Simulation summary

Formula  Space group  Method  Length of lattice vector a [angstrom]  b-axis length [angstrom]  Unit-cell edge length c [angstrom]  Calculated density [g/cm3]  Mean nearest-neighbor separation [angstrom]  Minimum distance between any two atoms [angstrom]
InAlBP3  Pmn2_1, orthorhombic  HSE06  3.701  11.43  5.269  3.658  2.180  1.981